Computed values

With HISS, we obtain for B2PAs [I-42d] (-3% uniaxial strain along [110]) a calculated band gap of 1.9 eV.

Calculations on SnSi3 [Cm] with HSE06 yield a calculated band gap of 0.8 eV.

Calculations on Nb5Mo [Cmmm] (-3.6% uniaxial strain along [010]) with HSE06 yield a calculated band gap of 0.0 eV.

With HSE12, we obtain for CsVCl6 [F-43m] a calculated band gap of 2.6 eV.

With HSE06, we obtain for Zr2Ir3Cd2 [R-3m] a calculated band gap of 0.0 eV.

With HSE06, we obtain for Cd5Hg3S8 [P3m1] a calculated band gap of 1.2 eV.

With DD-RSH-CAM, we obtain for PbF3 [Fm-3m] (on the lattice of SnF3) a calculated band gap of 4.2 eV.

Calculations on BaAg3Ge [I4mm] (on the lattice of BaAg3Pb) with HSE06 yield a calculated band gap of 0.0 eV.